At the r2SCAN meta-GGA level, crystalline Ti3W on amorphous HfSiO4 with 2 O/nm² between them (remark: a learned potential made the glass; this method failed its lab check) shows an effective workfunction Φ_eff of 3.953 eV.
According to r2SCAN with hybrid band edges, amorphous Ca0.6Be0.4O1 on GaN (remark: a learned potential made the glass; this method failed a lab check: barrier for electrons) has a conduction band lineup (Ca₀.₆Be₀.₄O₁ measured from GaN) of 1.358 eV.
According to r2SCAN+rVV10, Pt₂Si (100) grown on NbRuSb (100) has a shortest film–substrate distance of 2.48 Å and an interface dipole barrier of 1.64 eV.
According to r2SCAN+rVV10 with HSE06 band edges, the Pt (111)/Si₂CN₄ (100) contact (remark: this method failed a lab check: a barrier's change between two metals on one substrate) has an electron Schottky barrier of 3.68 eV and a hole Schottky barrier of 2.08 eV.
At the r2SCAN with HSE06 band edges level, a-HfO₂ with a largely disordered CaZr metal gate (remark: a learned potential made the glass; doubtful) shows a hole Schottky barrier of 4.569 eV.
According to HSE06 + spin-orbit coupling, the SiGe (Ge content 43.75%)/SiSn (Sn content 9.375%) heterojunction (substrate: Si(001)) has a conduction band lineup (Si₀.₉₀₆₂₅Sn₀.₀₉₃₇₅ measured from Si₀.₅₆₂₅Ge₀.₄₃₇₅) of -0.182 eV, a valence band lineup (Si₀.₅₆₂₅Ge₀.₄₃₇₅ measured from Si₀.₉₀₆₂₅Sn₀.₀₉₃₇₅) of 0.059 eV, a computed E_g(Si₀.₅₆₂₅Ge₀.₄₃₇₅) of 0.816 eV and a computed E_g(Si₀.₉₀₆₂₅Sn₀.₀₉₃₇₅) of 0.693 eV.
According to r2SCAN+rVV10, Pd₂Si (10-10) grown on AuI (001) has a shortest film–substrate distance of 2.77 Å and an interface dipole barrier of 0.53 eV.
According to r2SCAN with HSE06 band edges, the YPt₂/AlGaSb₂ (110) contact (remark: this method failed its lab check) has an electron Schottky barrier of 0.50 eV and a hole Schottky barrier of 0.35 eV.
At the r2SCAN+rVV10 level, Pt (100) grown on PdSe₂ (001) (remark: this method failed a lab check: work of separation) shows a work of separation W_sep of 1.77 J/m^2.
At the r2SCAN meta-GGA level, the Gd₃Si₅/CdZnTe₂ (001) contact shows an areal energy density of the interface of 0.02 J/m^2.
At the r2SCAN+rVV10 with dielectric-dependent hybrid r2SCAN band edges level, F-43m CuI(110) on P-4m2 AlInAs2(100) [zincblende (110)], fit 3 (remark: this method missed its lab check) shows a valence band lineup (CuI measured from AlInAs₂) of 0.24 eV and a conduction band lineup (CuI measured from AlInAs₂) of 1.59 eV.
According to r2SCAN+rVV10, Fd-3m Si(100) on Cmcm InPO4(011) has a work of separation W_sep of 1.98 J/m^2, a shortest film–substrate distance of 1.68 Å and an interface dipole barrier of -1.16 eV.
According to r2SCAN meta-GGA, the ErS/InGaP₂ (001) contact has an areal energy density of the interface of 0.35 J/m^2.
At the a dielectric-dependent hybrid + spin-orbit coupling level, Ca0.5Pb0.5Zr0.25Ti0.75O3/SrHfO3 on Sr0.5Pb0.5Zr0.5Ti0.5O3(001) (remark: this method failed a lab check: barrier for electrons) shows a conduction band lineup (SrHfO₃ measured from Ca₀.₅Pb₀.₅Zr₀.₂₅Ti₀.₇₅O₃) of 2.201 eV.
According to r2SCAN+rVV10, ErMg (110) grown on AlB₂ (0001) has a work of separation W_sep of 4.08 J/m^2, a shortest film–substrate distance of 2.38 Å and an interfacial contact potential of -2.21 eV.
At the r2SCAN+rVV10 level, TaC (100) grown on CaS (100) (remark: this method failed a lab check: work of separation) shows a work of separation W_sep of 0.64 J/m^2.